Calculated properties

Calculations on SrAu₃Ga₂ intermetallic in P6/mmm, no. 191 with DFT-r2SCAN yield a ΔE_f of -0.50 eV atom⁻¹.